First-principles data

GGA-PBEsol gives LiBiO$_{3}$ (space group R$\bar{3}$c, #167) a Voigt–Reuss–Hill shear modulus of 64.24 GPa, a polycrystalline Young's modulus (Hill) of 162.7 GPa, a c$_{11}$ of 206.3 GPa, a c$_{12}$ of 76.16 GPa and a c$_{13}$ of 79.12 GPa.